Simulation summary

hydroxylated bixbyite Y2O3(111) substrate with 3.1 × 10¹⁴ bridging OH groups/cm², surface Y atom (bonded to 6 O, and to O of the adsorbate; 1.2 Å below the adsorbate-free surface's top heavy atom) beside reacted MoO2Cl2 (split into ClMoO2 (on O and Y) and Cl (on Y)), adsorbed at a surface density of 0.52 × 10¹⁴ per cm²
functional: HSE06 ΔSCF on r2SCAN+rVV10 geometries
remark: its lab check passed, but had no case like this; its calibration, in a metal, may not carry over; other products may be lower; less sure for a transition metal in a compound
core-level Y 3d5/2 binding energy (from the vacuum level of the adsorbate-free surface, calibrated to one measured line): 160.44 eV